First-principles data

Within HSE06 at r²SCAN's lattice, P on O's site in beta-Ga2O3 in C2/m (charge +1, at a 3-fold site of O, Cs symmetry) is found to have a P–O bond length at the defect of 1.721 angstrom.